Calculated properties

ordered ZrVGe0.75Si0.25 [Pmmn] by r²SCAN => shear modulus G 81 GPa, elastic modulus (E) 205 GPa
Ti3HgC2 [P63/mmc] by r²SCAN => shear modulus G 101 GPa, elastic modulus (E) 251 GPa
O7Ti6 [P3_121] by r²SCAN => shear modulus G 104 GPa, elastic modulus (E) 269 GPa
BiHf7O16 [P1] by r²SCAN => shear modulus G 104 GPa, elastic modulus (E) 264 GPa
HfTiCN [R3m] by GGA-PBEsol => shear modulus G 195 GPa, elastic modulus (E) 470 GPa
BiO7SbSe [P-3] by r2SCAN+rVV10 => shear modulus G 24 GPa, elastic modulus (E) 64 GPa
Be5CuZr3 [P-62m] by r²SCAN => shear modulus G 84 GPa, elastic modulus (E) 206 GPa
AuBr24Cl12Sr12Tl11 [Imm2] by r2SCAN+rVV10 => shear modulus G 9 GPa, elastic modulus (E) 23 GPa
YHfGe [P4/nmm] by r²SCAN => shear modulus G 52 GPa, elastic modulus (E) 132 GPa
NiPt [P-3m1] by r²SCAN => shear modulus G 79 GPa, elastic modulus (E) 214 GPa
N10OZr10 [P1] by r²SCAN => shear modulus G 147 GPa, elastic modulus (E) 365 GPa
N8Si5Zn3 [P1] by r²SCAN => shear modulus G 84 GPa, elastic modulus (E) 217 GPa
AlCa2LiMg12Ni4O20 [C2/m] by r2SCAN+U+rVV10 => shear modulus G 121 GPa, elastic modulus (E) 293 GPa
Bi4Br10Ca12Se2Sr [I4/mmm] by r²SCAN => shear modulus G 20 GPa, elastic modulus (E) 49 GPa
Ga2Ru5Zr2 [Cmcm] by r²SCAN => shear modulus G 85 GPa, elastic modulus (E) 226 GPa
O33VW11 [P1] by r2SCAN+U => shear modulus G 69 GPa, elastic modulus (E) 179 GPa